DFT results

a-InZnO_x (In:Zn = 2:1) by DD-PBE0 (remark: a learned potential made the glass; larger cells give narrower gaps) => calculated energy gap including band-tail states 2.55 eV
a-InGaO_x (In:Ga = 2:1) by DD-RSH-CAM (Thomas-Fermi range) (remark: a learned potential made the glass; this method's gaps are too wide, to judge by measurements; larger cells give narrower gaps) => calculated energy gap including band-tail states 3.93 eV
amorphous SiOCN with 11% H by DD-PBE0 on r²SCAN+rVV10 cells (remark: the glass is a bond-switching model) => calculated E_gap with localized tail states counted 7.36 eV
amorphous Nb2O5 by HSE06 on r²SCAN+rVV10 cells (remark: a learned potential made the glass) => calculated E_gap with localized tail states counted 4.12 eV
amorphous Sn-Zn oxide (Sn:Zn = 2:1) by r2SCAN (remark: a learned potential made the glass; not checked against measurements; this method's gaps are too narrow, to judge by measurements on In-Ga-Zn oxides; larger cells give narrower gaps) => calculated energy gap including band-tail states 1.14 eV
a-Al-Sn-Zn-O with an Al:Sn:Zn atomic ratio of 1:2:4 by HISS (remark: a learned potential made the glass; not checked against measurements; larger cells give narrower gaps) => calculated energy gap including band-tail states 3.60 eV
amorphous In-Y oxide (In:Y = 5:1) by HSE06 (remark: a learned potential made the glass; not checked against measurements; this method's gaps are too narrow, to judge by measurements on In-Ga-Zn oxides; larger cells give narrower gaps) => calculated energy gap including band-tail states 2.46 eV
a-In-Ga-Zn-O with an In:Ga:Zn atomic ratio of 2:1:3 by HISS (remark: a learned potential made the glass; larger cells give narrower gaps) => calculated energy gap including band-tail states 3.10 eV
a-InTiO_x (In:Ti = 5:1) by HISS (remark: a learned potential made the glass; not checked against measurements; larger cells give narrower gaps) => calculated energy gap including band-tail states 3.57 eV
a-In-Ga-Zn-O with an In:Ga:Zn atomic ratio of 1:3:2 by HISS (remark: a learned potential made the glass; larger cells give narrower gaps) => calculated energy gap including band-tail states 3.77 eV
amorphous phase of TiSi2O6 by PBEsol on r²SCAN+rVV10 cells (remark: a learned potential made the glass) => calculated E_gap with localized tail states counted 3.38 eV
a-In-Ga-Zn-O with an In:Ga:Zn atomic ratio of 3:2:1 by DD-RSH-CAM (Thomas-Fermi range) (remark: a learned potential made the glass; this method's gaps are too wide, to judge by measurements; larger cells give narrower gaps) => calculated energy gap including band-tail states 4.04 eV
amorphous phase of SiO2 by PBEsol on r²SCAN+rVV10 cells (remark: a learned potential made the glass) => calculated E_gap with localized tail states counted 5.66 eV
a-In-Ga-Zn-O with an In:Ga:Zn atomic ratio of 1:4:1 by DD-RSH-CAM (Thomas-Fermi range) (remark: a learned potential made the glass; this method's gaps are too wide, to judge by measurements; larger cells give narrower gaps) => calculated energy gap including band-tail states 4.92 eV
a-In-Ga-Zn-O with an In:Ga:Zn atomic ratio of 2:2:1 by HSE06 (remark: a learned potential made the glass; this method's gaps are too narrow, to judge by measurements; larger cells give narrower gaps) => calculated energy gap including band-tail states 2.51 eV
amorphous In-Zn oxide (In:Zn = 1:3) by HISS (remark: a learned potential made the glass; larger cells give narrower gaps) => calculated energy gap including band-tail states 2.94 eV
amorphous In-Ga-Zn oxide (In:Ga:Zn = 1:2:1) by HSE06 (remark: a learned potential made the glass; this method's gaps are too narrow, to judge by measurements; larger cells give narrower gaps) => calculated energy gap including band-tail states 2.73 eV